{"compound": "RbCdSb", "space_group": "P4/nmm", "method": "PET-OMAD-S (machine-learned potential)", "softest optical mode frequency at q = 0 (negative if unstable) [1/cm]": 37.85}